Calculated properties

calcium perchlorate (Ca(ClO<sub>4</sub>)<sub>2</sub>) in I-4m2, No. 119 | r2SCAN | formation energy -0.67 eV per atom [observed: Ca(ClO4)2 (Pbca): formation enthalpy = -737 kJ/mol (298.15 K)]
SiONH in Ima2, No. 46 | PBE | formation energy -1.45 eV per atom
AlCrWO<sub>6</sub> in P4<sub>2</sub>nm, No. 102 | r2SCAN+U | formation energy -2.59 eV per atom
KNbWO<sub>6</sub> in P3, No. 143, nonmagnetic calculation | r2SCAN | formation energy -2.56 eV per atom
CaHfO3 in Cmcm | r2SCAN | formation energy -3.59 eV per atom [observed: CaHfO3 (Pnma): formation enthalpy = -425.1 kcal/mol (298 K)]
Cs<sub>2</sub>HgZnF<sub>6</sub> in Fm-3m, No. 225 | r2SCAN+rVV10 | formation energy -2.56 eV per atom
Na2PdH3 in Pmmm | r2SCANh | formation energy -0.32 eV per atom
PtS-type platinum monoxide | r2SCAN | formation energy -0.40 eV per atom [observed: formation enthalpy = -71.2 kJ/mol (298 K)]
MnBe in Pm-3m, No. 221 | PBE | formation energy -0.08 eV per atom
CaAl2Si2-type BaMg2As2 in P-3m1 | HSEsol | formation energy -1.11 eV per atom
LiMnO4·3H2O in P63mc | r2SCAN+rVV10 | formation energy -1.27 eV per atom
triclinic Fe2RuCl6 in P-1, No. 2 | r2SCAN+rVV10 | formation energy -0.98 eV per atom
HfTiMo<sub>4</sub> in F-43m, No. 216 | PBE | formation energy -0.08 eV per atom
NaAgZn<sub>2</sub>F<sub>6</sub> in Fm-3m, No. 225 | r2SCAN | formation energy -2.34 eV per atom
FeRhSb<sub>4</sub> in P2/m, No. 10 | r2SCAN | formation energy -0.20 eV per atom
K<sub>5</sub>InSn<sub>3</sub> in P2<sub>1</sub>/m, No. 11 | r2SCAN | formation energy -0.29 eV per atom